DFT results

formula & symmetry & system & method & Bader charge of the Ce atom (defect charge +2) [e] & Bader charge of the Ce atom (defect charge +1) [e] \\
\hline
ordered Mg$_{0.5}$Zn$_{0.5}$O & Pmc2$_1$, no. 26 & cerium substituting for magnesium (CeMg), an ordered alloy & r²SCAN & 2.31 & 2.02 \\